orthorhombic CdSnSSe (No. 25), at 4 GPa by r2SCAN+rVV10 -> unit cell dimension a 3.884 angstrom, unit-cell edge length b 4.018 angstrom, cell parameter along the c axis 11.32 angstrom, ρ 6.431 g/cm^3, avg. NN distance r$_{NN}$ 2.674 angstrom, smallest first-neighbour distance of sulfur 2.560 angstrom
cubic Pu$_4$As$_3$P (No. 221) by DFT-PBEsol -> unit cell dimension a 5.718 angstrom, ρ 10.94 g/cm^3, avg. NN distance r$_{NN}$ 2.859 angstrom
monoclinic Zr$_2$Ir$_2$Al$_3$Ga (No. 8), (010)-plane biaxial strain: +2% by DFT-r2SCAN -> unit cell dimension a 9.913 angstrom, unit-cell edge length b 4.094 angstrom, cell parameter along the c axis 6.794 angstrom, ρ 8.643 g/cm^3, avg. NN distance r$_{NN}$ 2.604 angstrom, smallest first-neighbour distance of gallium 2.573 angstrom
MnSn2TaO8 (Cmmm) by DFT-r2SCAN -> unit cell dimension a 6.567 angstrom, unit-cell edge length b 6.686 angstrom, cell parameter along the c axis 6.318 angstrom, ρ 7.198 g/cm^3, avg. NN distance r$_{NN}$ 1.980 angstrom
orthorhombic Mn$_3$Co$_5$ (No. 25) by DFT-PBEsol -> unit cell dimension a 2.420 angstrom, unit-cell edge length b 7.767 angstrom, cell parameter along the c axis 4.250 angstrom, ρ 9.552 g/cm^3, avg. NN distance r$_{NN}$ 2.380 angstrom, smallest first-neighbour distance of cobalt 2.370 angstrom
trigonal CsCaSbCl$_6$ (No. 149) by DFT-HSE06 -> unit cell dimension a 7.108 angstrom, cell parameter along the c axis 7.665 angstrom, ρ 2.513 g/cm^3, avg. NN distance r$_{NN}$ 2.767 angstrom, smallest first-neighbour distance of antimony 2.661 angstrom, longest Sb–neighbour distance in the first coordination sphere 2.661 angstrom
Rb2ZnGeSe4 (P4/nbm) by DFT-HSE06 -> unit cell dimension a 8.360 angstrom, cell parameter along the c axis 6.667 angstrom, ρ 4.453 g/cm^3, avg. NN distance r$_{NN}$ 2.638 angstrom
rhombohedral RbCd$_4$P$_2$As (No. 166) by DFT-r2SCAN -> unit cell dimension a 4.409 angstrom, cell parameter along the c axis 37.15 angstrom, ρ 5.353 g/cm^3, avg. NN distance r$_{NN}$ 2.728 angstrom